Ir [Fm-3m, #225], (111) cleavage with H occupying interstitial sites on the fracture plane, 31.27 H per nm² or 2 per primitive cell of the plane, neutral cell, cut between atomic planes 2.22 Å apart by RPBE on rescaled r2SCAN geometries (remark: not checked against measurements; the guests by themselves already part the crystal) -> ideal work of separation to form two relaxed surfaces -0.757 J m-2